Calculated properties

We ran DFT-r2SCAN on MnNiPtIn (F-43m, no. 216) and found that its magnetization is 0.90 T and its degree of spin polarisation at the Fermi energy is -45 %.
When yavapaiite-type BaTi(PO4)2 is calculated with DFT-r2SCAN, the electric field gradient Vzz at Ba is -8.59 ×10²¹ V/m², the ηQ(Ba) is 0.06, the size of the Ba NMR quadrupolar coupling CQ is 49.0 MHz, the highest NQR transition frequency for Ba is 24.5 MHz, the electric field gradient Vzz at Ti is -3.92 ×10²¹ V/m² and the ηQ(Ti) is 0.11.
When NaCdPuCl6 (P-31c) is calculated with r²SCAN+rVV10 shifted to the HSE06 gap, the direct optical absorption onset E_onset at 1 μm⁻¹ is 5.50 eV, the calculated offset of the absorption onset above the band gap is 1.82 eV, the direct optical absorption onset E_onset at 10 μm⁻¹ is 6.16 eV, the optical absorption coefficient for vertical transitions at a wavelength of 589 nm is 0.00 per μm and the limiting efficiency of a 0.5-micrometre-thick solar cell based on the direct absorption spectrum is 0.0 %.
We ran DFT-r2SCAN on Ta2Co2AlSb (I-42d, no. 122) and found that its shear modulus of elasticity is 105 GPa, its tensile modulus is 265 GPa, its Poisson's coefficient ν is 0.26, its theoretical density is 10.6 g/cm^3, its bulk modulus (K) is 184 GPa and its Ranganathan–Ostoja-Starzewski anisotropy index is 0.05.
We ran DFT-r2SCAN on Y4GaCSb (Cmcm) and found that its average Bader charge of Y is 1.63 e, its average Bader charge of Ga is -2.24 e, its average Bader charge of C is -2.29 e and its average Bader charge of Sb is -2.01 e.
When Sr2AcBiO6 (P2_1/c, no. 14) is calculated with DFT-r2SCAN, the distance to the convex hull is 10 meV atom⁻¹, the cohesive energy of the solid is 5.20 eV per atom, the theoretical density is 7.14 g/cm^3 and the E_form (SOC) is -2.508 eV per atom.
When CuAu5Al4 (Immm, no. 71) is calculated with DFT-r2SCAN, the bandwidth of hyperbolic dispersion is 0.00 eV and the mean imaginary dielectric constant ε₂ due to interband transitions at wavelengths of 800 to 2500 nm is 34.
We ran r²SCAN+rVV10 on GdHI (R-3m, no. 166) and found that its Gd–H nearest-neighbor distance is 2.24 Å and its Gd–I nearest-neighbor distance is 3.11 Å.
When Y4MnOSe6 (P6_3mc, no. 186) is calculated with DFT-r2SCAN, the effective mass of electrons is 3.60 mₑ.
We ran DFT-r2SCAN on Zr3CSb (Cmcm, no. 63) and found that its ρλ figure of merit along the worst transport axis is 38.7 ×10⁻¹⁶ Ω m².
When NiB4 (Cm, no. 8) is calculated with DFT-r2SCAN, the bare plasma frequency ωpl is 2.36 eV, the rms Fermi velocity ⟨v_F²⟩^(1/2) is 2.80 ×10⁵ m/s, the resistivity–mean free path product (ρλ) is 28.3 ×10⁻¹⁶ Ω m², the minimum plasma energy ħω_p is 2.09 eV, the maximum plasma energy ħω_p is 2.54 eV and the resistivity scaling figure of merit ρλ for the best axis is 24.6 ×10⁻¹⁶ Ω m².
We ran r²SCAN+rVV10 shifted to the HSE06 gap on K2Hg3Sn2S8 (Aea2, no. 41) and found that its long-wavelength refractive index is 2.31, its ε∞ is 5.32, its real part of the complex refractive index at 589 nm is 2.45, its long-wavelength Δn is 0.252, its optical birefringence at 589 nm is 0.289 and its direct optical absorption onset E_onset at 1 μm⁻¹ is 3.05 eV.